DFT results

LDA predicts that GePbSi2C3Sn (#8) (remark: doubtful: it includes the strain energy of another functional's geometry) has a GeSi3C3Sn–GePb3C3Sn mixing energy (Cm endmembers as reference) of 57.03 meV atom⁻¹.